| compound | space group | system | method | remark | result |
|---|---|---|---|---|---|
| Cs2MoF6 | P-3m1 | point defect K_{Cs}, 1 out of 6 | hybrid DFT (HSE06) | doubtful: the cells may differ in a second way, such as a distortion that only some of them made, so their differences needn't come from the stated change | theoretical largest spacing between adjacent energy levels near the Fermi level 3.937 eV; theoretical HOMO-LUMO gap 2.367 eV |
| RbLiPdF6 | P312 | neutral point defect V_{F}, 27-site supercell | HSE12s | - | theoretical largest spacing between adjacent energy levels near the Fermi level 4.114 eV; theoretical HOMO-LUMO gap 4.114 eV; total magnetic moment per cell 1 μ_B; maximum site-projected spin moment 0.630 μ_B |
| KAgZrF6 | P312 | - | hybrid DFT (HSE06) | - | theoretical largest spacing between adjacent energy levels near the Fermi level 5.465 eV; theoretical HOMO-LUMO gap 5.465 eV |
| MgCd2Se3 | P1 | - | GAM | - | theoretical largest spacing between adjacent energy levels near the Fermi level 1.228 eV; theoretical HOMO-LUMO gap 1.228 eV |